1. aqueous-phase ligand substitution step [Hf(OH)2(H2O)6]²⁺ + NH3 ⇄ [Hf(NH3)(OH)2(H2O)5]²⁺ + H2O: r2SCAN-D4/SMD//B3LYP-D4 with 12 explicit outer waters (remark: not checked against measurements, and ωB97M-V/SMD's mean absolute error on binding constants is 1.8 log units) log10 equilibrium constant (25 °C) 3.5
2. the aqueous equilibrium [Si(OH)4] + C3H4O4 ⇌ [Si(C3H3O4)(OH)3] + H2O, ligand, in any protonation state: malonate: LC-ωPBE-D3(BJ)/SMD//B3LYP-D4 with no outer waters (remark: not checked against measurements, and ωB97M-V/SMD's mean absolute error on binding constants is 8.1 log units) log10 equilibrium constant (25 °C) -4.3
3. aqueous-phase ligand substitution step [TiO(H2O)5]²⁺ + C2H5NO2 ⇄ [TiO(C2H5NO2)(H2O)4]²⁺ + H2O, ligand, in any protonation state: glycinate: r2SCAN-D4/SMD//B3LYP-D4 with 12 explicit outer waters (remark: not checked against measurements, and ωB97M-V/SMD's mean absolute error on binding constants is 1.8 log units) log10 equilibrium constant (25 °C) 2.7
4. reaction [Ta(H3SiO4)(OH)4(H2O)] + H4SiO4 ⇌ [Ta(H3SiO4)2(OH)3(H2O)] + H2O in aqueous solution, ligand, in any protonation state: silicate: ωB97M-V/SMD//B3LYP-D4 with 12 explicit outer waters (remark: not checked against measurements, and ωB97M-V/SMD's mean absolute error on binding constants is 1.8 log units) log10 equilibrium constant (25 °C) -1.0, standard Gibbs energy of reaction (Δ_rG°) at 25 °C 5.9 kJ mol⁻¹
5. uptake of one HNO2 molecule by [Ti(OH)4(H2O)2](aq) to produce [Ti(NO2)(OH)3(H2O)](aq) with loss of 2 H2O, ligand, in any protonation state: nitrite: DLPNO-CCSD(T)/CBS//B3LYP-D4 plus ωB97M-V/SMD solvation with no outer waters (remark: not checked against measurements, and ωB97M-V/SMD's mean absolute error on binding constants is 8.1 log units) log10 equilibrium constant (25 °C) 6.8
6. aqueous-phase ligand substitution step [TiO(H2O)5]²⁺ + HF ⇄ [TiF(OH)(H2O)4]²⁺ + H2O: DLPNO-CCSD(T)/CBS//B3LYP-D4 plus ωB97M-V/SMD solvation with no outer waters (remark: not checked against measurements, and ωB97M-V/SMD's mean absolute error on binding constants is 8.1 log units) log10 equilibrium constant (25 °C) -5.3
7. aqueous equilibrium [MoO3(OH)]⁻ + C2H2O4 ⇌ [MoO2(C2O4)(OH)(H2O)]⁻, ligand, in any protonation state: oxalate: ωB97M-V/SMD//B3LYP-D4 with no outer waters (remark: not checked against measurements, and ωB97M-V/SMD's mean absolute error on binding constants is 8.1 log units) log10 equilibrium constant (25 °C) 7.4, standard Gibbs energy of reaction (Δ_rG°) at 25 °C -42.2 kJ mol⁻¹
8. uptake of one C5H8O2 molecule by [TaO(OH)3(H2O)2](aq) to produce [Ta(C5H7O2)(OH)4](aq) with loss of 2 H2O, ligand, in any protonation state: acetylacetonate: PBE0-D3(BJ)/SMD//B3LYP-D4 with 12 explicit outer waters (remark: not checked against measurements, and ωB97M-V/SMD's mean absolute error on binding constants is 1.8 log units) log10 equilibrium constant (25 °C) 6.9
9. reaction [TaO(OH)3(H2O)2] + H2O2 ⇌ [Ta(O2)(OH)3(H2O)2] + H2O in aqueous solution, ligand, in any protonation state: peroxide: PBE0-D3(BJ)/SMD//B3LYP-D4 with no outer waters (remark: not checked against measurements, and ωB97M-V/SMD's mean absolute error on binding constants is 8.1 log units) log10 equilibrium constant (25 °C) 6.2
10. the aqueous equilibrium [GeF2(OH)2(H2O)2] + HF ⇌ [GeF3(OH)(H2O)2] + H2O: r2SCAN-D4/SMD//B3LYP-D4 with 12 explicit outer waters (remark: not checked against measurements, and ωB97M-V/SMD's mean absolute error on binding constants is 1.8 log units) log10 equilibrium constant (25 °C) 4.8
11. solution-phase reaction HF + [SiO2F(OH)]²⁻ → H2O + [SiO2F2]²⁻ (solvent: water): ωB97M-V/SMD//B3LYP-D4 with 12 explicit outer waters (remark: not checked against measurements, and ωB97M-V/SMD's mean absolute error on binding constants is 1.8 log units) log10 equilibrium constant (25 °C) 6.0, standard Gibbs energy of reaction (Δ_rG°) at 25 °C -34.3 kJ mol⁻¹
12. the aqueous equilibrium [VO2(OH)2]⁻ + H4SiO4 ⇌ [VO2(H3SiO4)(OH)]⁻ + H2O, ligand, in any protonation state: silicate: r2SCAN-D4/SMD//B3LYP-D4 with 12 explicit outer waters (remark: not checked against measurements, and ωB97M-V/SMD's mean absolute error on binding constants is 1.8 log units) log10 equilibrium constant (25 °C) 1.5
13. aqueous ligand substitution [SnCl2(OH)2(H2O)2] + H⁺ + Cl⁻ → [SnCl3(OH)(H2O)2] + H2O: ωB97M-V/C-PCM//B3LYP-D4 with no outer waters and a literature proton hydration energy (remark: not checked against measurements, and ωB97M-V/SMD's mean absolute error on binding constants is 8.1 log units) log10 equilibrium constant (25 °C) 4.1
14. [NbO(OH)4(H2O)]⁻ + HF = [NbOF(OH)3(H2O)]⁻ + H2O (aqueous): ωB97M-V/C-PCM//B3LYP-D4 with no outer waters (remark: not checked against measurements, and ωB97M-V/SMD's mean absolute error on binding constants is 8.1 log units) log10 equilibrium constant (25 °C) 11.8
15. the aqueous equilibrium [Si(OH)4] + C2H6O2 ⇌ [Si(C2H5O2)(OH)3] + H2O, ligand, in any protonation state: ethylene glycol: LC-ωPBE-D3(BJ)/SMD//B3LYP-D4 with no outer waters (remark: not checked against measurements, and ωB97M-V/SMD's mean absolute error on binding constants is 8.1 log units) log10 equilibrium constant (25 °C) -1.8
16. the aqueous equilibrium [HfCl2(OH)2(H2O)2] + Cl⁻ + H⁺ ⇌ [HfCl3(OH)(H2O)2] + H2O: ωB97M-V/SMD//B3LYP-D4 with no outer waters and a literature proton hydration energy (remark: not checked against measurements, and ωB97M-V/SMD's mean absolute error on binding constants is 8.1 log units) log10 equilibrium constant (25 °C) 3.9, standard Gibbs energy of reaction (Δ_rG°) at 25 °C -22.0 kJ mol⁻¹
17. Sb(OH)3 + HF = SbF(OH)2(H2O) (aqueous): r2SCAN-D4/SMD//B3LYP-D4 with 12 explicit outer waters (remark: not checked against measurements, and ωB97M-V/SMD's mean absolute error on binding constants is 1.8 log units) log10 equilibrium constant (25 °C) 2.2
18. the aqueous equilibrium [TiOF4]²⁻ + HF ⇌ [TiF5(OH)]²⁻: r2SCAN-D4/SMD//B3LYP-D4 with no outer waters (remark: not checked against measurements, and ωB97M-V/SMD's mean absolute error on binding constants is 8.1 log units) log10 equilibrium constant (25 °C) 10.5
19. reaction [SbCl2(OH)2]⁻ + Cl⁻ + H⁺ ⇌ [SbCl3(OH)]⁻ + H2O in aqueous solution: PBE0-D3(BJ)/SMD//B3LYP-D4 with no outer waters and a literature proton hydration energy (remark: not checked against measurements, and ωB97M-V/SMD's mean absolute error on binding constants is 8.1 log units) log10 equilibrium constant (25 °C) 10.2
20. reaction [BF(OH)2(H2O)] + HF ⇌ [BF2(OH)(H2O)] + H2O in aqueous solution: r2SCAN-D4/SMD//B3LYP-D4 with 12 explicit outer waters (remark: not checked against measurements, and ωB97M-V/SMD's mean absolute error on binding constants is 1.8 log units) log10 equilibrium constant (25 °C) 3.1
21. the aqueous equilibrium [Sb(OH)3] + C2H5NO2 ⇌ [Sb(C2H4NO2)(OH)2(H2O)], ligand, in any protonation state: glycinate: PBE0-D3(BJ)/SMD//B3LYP-D4 with no outer waters (remark: not checked against measurements, and ωB97M-V/SMD's mean absolute error on binding constants is 8.1 log units) log10 equilibrium constant (25 °C) -2.9
22. the aqueous equilibrium [TaO(OH)3(H2O)2] + H3P2O7⁻ + H⁺ ⇌ [Ta(H2P2O7)(OH)3(H2O)] + 2 H2O, ligand, in any protonation state: pyrophosphate: ωB97M-V/C-PCM//B3LYP-D4 with no outer waters and a literature proton hydration energy (remark: not checked against measurements, and ωB97M-V/SMD's mean absolute error on binding constants is 8.1 log units) log10 equilibrium constant (25 °C) 17.6
23. [VO2(OH)2]⁻ + C6H6O2 = [VO2(C6H5O2)(OH)]⁻ + H2O (aqueous), ligand, in any protonation state: catecholate: ωB97M-V/C-PCM//B3LYP-D4 with no outer waters (remark: not checked against measurements, and ωB97M-V/SMD's mean absolute error on binding constants is 8.1 log units) log10 equilibrium constant (25 °C) 0.7
24. aqueous equilibrium [MoO3(OH)]⁻ + C2H5NO2 ⇌ [MoO3(C2H4NO2)(H2O)]⁻, ligand, in any protonation state: glycinate: ωB97M-V/C-PCM//B3LYP-D4 with no outer waters (remark: not checked against measurements, and ωB97M-V/SMD's mean absolute error on binding constants is 8.1 log units) log10 equilibrium constant (25 °C) 0.7